Computed values

amorphous oxide with a metal composition of In:Ga:Zn = 1:3:2, O atom (bonded to 1 In, 2 Ga and 1 Zn; 3.26 Å from the defect) at an O vacancy holding one H (charge +1; as H on metal; the missing O was bonded to 2 In, 1 Ga and 1 Zn; nearest metals In at 2.0 Å, Zn at 2.1 Å, In at 2.4 Å, Ga at 3.0 Å and Ga at 3.3 Å) / LAK on r2SCAN geometries (remark: such values missed their lab check; a learned potential made the glass; the sign means little, as η is near 1) / quadrupole coupling C_Q of ¹⁷O: -2.39 MHz
a-In-Ga-O (cation ratio In:Ga = 2:1), In atom (bonded to 6 O; 3.48 Å from the defect) at an O vacancy holding one H (charge -1; as H on metal; the missing O was bonded to 2 In and 2 Ga; nearest metals In at 1.9 Å, Ga at 1.9 Å, Ga at 2.1 Å, In at 2.6 Å and Ga at 3.5 Å) / DFT (r2SCAN) (remark: such values missed their lab check, which had only other elements; a learned potential made the glass; metals trap two of the electrons, and in HSE06 such forms are almost never as stable as charge +1) / quadrupole coupling C_Q of ¹¹⁵In: -250 MHz / field-gradient asymmetry η: 0.65
β-phase Si₃N₄ (0001) surface with areal densities of 6.0 NH₂/nm² and 6.0 NH/nm², band of the bend of NH bonded to Hf and Si (one mode per cell) at the reacting site before the step N-Hf(NH2)(NEtMe)2* + NH3 → N-Hf(NH2)2(NEtMe)* + HNEtMe (earlier: Hf(NEtMe)4 binds at N-H and loses NEtMe as HNEtMe, then NH3 replaces the grafted group's NEtMe with NH2, releasing HNEtMe), cell area 1.5 nm² / r2SCAN+rVV10 (remark: such values missed their lab check in r2SCAN+rVV10) / harmonic wavenumber: 973 cm-1
W(CO)₄⁺ + THF + 2 e⁻ channel of gas-phase electron-impact ionization of W(CO)₄(thf), thf: tetrahydrofuran / r2SCAN-D4//ωB97X-D3(BJ) (remark: not checked against measurements) / thermochemical threshold energy at 0 K: 9.95 eV
OsAl (#221), Y dissolved, Δμi ≤ 0 and vacancy E_f ≥ 0 as the only bounds on the rich limits, no limits from other compounds / optB86b-vdW on r2SCAN geometries (remark: the same calculation in r2SCAN missed its lab check; this route is in doubt) / equilibrium activation energy of diffusion by Os vacancies, from its most stable site (Os-rich): 4.03 eV / equilibrium activation energy of diffusion by Al vacancies, from its most stable site (Os-rich): 5.62 eV / equilibrium activation energy of diffusion by Os vacancies, from its most stable site (Al-rich): 3.13 eV / equilibrium activation energy of diffusion by Al vacancies, from its most stable site (Al-rich): 7.67 eV
RhSi (rhodium monosilicide) (#62), bromine interstitial (Brᵢ), a further low-energy defect structure, host Si dislodged to an off-lattice position by Br taking its site, 6 Rh and 3 Si around the Br atom, which lies 0.09 Å from the closest ideal Si site / r2SCAN+rVV10 on rescaled r2SCAN geometries (remark: not checked against measurements; the lowest interstitial has a host atom off its site, which may take a high barrier to reach; the small cell strains the interstitial, raising its energy) / relative energy (above r2SCAN's most stable site, which has Br next to 6 Rh and 4 Si, host Si displaced off the lattice sites; without zero-point energy): 0.08 eV
dissociation step *Ru(CH₂CHCHCH₂)(CO)₃ → *Ru(CO)₃ + *CH₂CHCHCH₂ on O/Ru(0001) with 10.1 O atoms per nm² already on the surface, surface cell area 1.59 nm² / rev-vdW-DF2 (remark: this method missed its lab check on clean surfaces' barriers; the barrier may be too high, as the path starts above the reactants' lowest state; only an estimate, as no saddle converged) / energy of the transition state relative to the gas-phase reactant: -0.76 eV / energy of the transition state less that on the clean surface, both relative to the gas: 3.15 eV
(0001) Al₀.₂₅Ga₀.₇₅N capped with Al₂O₃, O atom (bonded to 3 Al at 1.74 to 1.79 Å; 2.9 Å from the defect's centre; 1.2 Å into the amorphous Al2O3 from the interface at the N face (000-1) of Al0.25Ga0.75N) at an N dangling bond (backed by three Al) with S in place of the N (charge 0; 0.7 Å into the Al0.25Ga0.75N from the interface at the N face (000-1) of Al0.25Ga0.75N) in a stack / HSE06 ΔSCF (remark: atoms' shifts narrowly missed their lab check; one small model of the interface; the glass has partly ordered) / core-level O 1s binding-energy shift (relative to the same atom without the defect): -0.19 eV
the gas-phase reaction Cu(acac)(CNMe) → Cu(acac) + CNMe, CNMe: methyl isocyanide, acac: acetylacetonato / ωB97M-V//PBE0-D3(BJ) (remark: this method missed its lab check) / Gibbs energy of reaction at 700 K and 1 bar: 58 kJ/mol
hydroxylated α-cristobalite SiO₂(101) with 4.9 single silanols per nm², reaction O-V(NEtMe)3* → O-V(NEtMe)(NMeCHMe)* + HNEtMe (hydrogen transfer between ligands; following O-H* + V(NEtMe)4 → O-V(NEtMe)3* + HNEtMe; the grafted V is bonded to one O of the surface), 1.63 nm² surface cell / transition-state theory on rev-vdW-DF2//r2SCAN+rVV10 (remark: not checked against measurements) / log10 of the rate constant of crossing the barrier in s⁻¹ (100 °C): -8.1 / log10 of the rate constant of crossing the barrier in s⁻¹ (200 °C): -3.8 / log10 of the rate constant of crossing the barrier in s⁻¹ (300 °C): -0.9 / log10 of the rate constant of crossing the barrier in s⁻¹ (400 °C): 1.1
iridium interstitial in amorphous HfAl₂O₅, charge state +1, EF at midgap, averaged over the lowest-energy site of each cell / r2SCAN+rVV10 on r2SCAN geometries (remark: not checked against measurements; a learned potential made the glass; the glass settled further in some cells) / solution energy (against bulk Ir): 2.58 eV / solution energy (against a free Ir atom): -4.99 eV
aqueous reaction ZrF₃-NH₂ + F⁻ (Zr–N cleavage, cluster model of an oxidized Zr nitride surface), 3 extra explicit H2O, [etchant] = 1 M, incoming ligand coordinates to the metal first / ωB97M-V/SMD//B3LYP-D4 (remark: this method missed its lab check; the change with temperature is unreliable; the metal has fewer neighbors than in many solids, so may react far more easily than its film; the metal may hold too few waters; ωB97M-V's barriers on metals are below measured ones) / Gibbs energy barrier at 80 °C (largest rise from the reactants or any minimum reached first): 49.1 kJ/mol / log10 of the Eyring rate per bond in s⁻¹ (80 °C, 1 mol/L of etchant): 5.6